* rhombohedral Sn2AsS (R-3m, No. 166): SevenNet-0 (machine-learned potential) E_form -0.23 eV per atom
* rhombohedral TiVMo2O6 (R3, No. 146): DFT-PBEsol (remark: doubtful: it relaxed to a cell whose proportions differ from the given one's by over 8%) E_form -2.14 eV per atom
* Zn5SSe4 (I-4): vdW-DF-cx (remark: doubtful: it includes the strain energy of another functional's geometry) E_form -0.64 eV per atom
* Ga2CO (I-42d): DFT-HSE06 E_form -0.63 eV per atom
* hexagonal InSeF (P6_3mc, No. 186): SevenNet-0 (machine-learned potential) E_form -1.27 eV per atom
* rhombohedral Sb4GaPAs4 (R3m, No. 160): BEEF-vdW (remark: doubtful: it relaxed to a cell whose proportions differ from the given one's by over 8%) E_form 0.04 eV per atom
* tetragonal Ac2SeSBr2 (P-4m2, No. 115): DFT-PBEsol E_form -2.17 eV per atom
* orthorhombic La3SbAs2 (Immm, No. 71): DFT-PBEsol E_form -1.42 eV per atom
* rhombohedral ZrSn3S6Se2 (R-3m, No. 166): DFT-r2SCAN E_form -0.77 eV per atom
* trigonal TlGeSbBr6 (P312, No. 149): WC E_form -0.76 eV per atom
* tetragonal HfNi6Sn (P4/mmm, No. 123): optB88-vdW E_form -0.32 eV per atom
* trigonal Zr3VP4 (P3m1, No. 156): PET-OMat-S (machine-learned potential) E_form -1.20 eV per atom